Simulation summary

According to r²SCAN, rhombohedral IrLiO$_6$Pb$_2$ [R3] has a site moments (Ir) of 0.29 μB.